Computed values

the loss of one H atom from adsorbed CH₂C(O)CHCHC(CC)CC to the Ru(10-11) surface, leaving CH₂C(O)CHCC(CC)CC* and H* was studied in harmonic transition-state theory on r2SCAN+rVV10//rev-vdW-DF2 (remark: the same calculation in rev-vdW-DF2 missed its lab check on barriers), where its decadic logarithm of the forward rate coefficient in s⁻¹ at 200 °C equals 4.5, its decadic logarithm of the forward rate coefficient in s⁻¹ at 300 °C equals 6.1, its decadic logarithm of the forward rate coefficient in s⁻¹ at 400 °C equals 7.3 and its log10 kb (s⁻¹ per site, unit coverages) at 300 °C equals 5.0.
Within harmonic transition-state theory on r2SCAN+rVV10//rev-vdW-DF2, the reaction Mo((CH3)3CN)2(N(CH3)2)2* → Mo((CH3)3CN)2(N(CH3)2)* + N(CH3)2* on Mo(110) precovered with 9.1 NH per nm² (supercell area of 1.75 nm²) (remark: the same calculation in rev-vdW-DF2 missed its lab check on clean surfaces' barriers; it may split as it lands; the layer rearranges into a higher form than its reference, and a lower one may exist; may be too fast, as any rise to the separated fragments isn't counted) is found to have a decadic logarithm of the forward rate coefficient in s⁻¹ at 200 °C of 1.1, a decadic logarithm of the forward rate coefficient in s⁻¹ at 300 °C of 2.0 and a decadic logarithm of the forward rate coefficient in s⁻¹ at 400 °C of 2.6.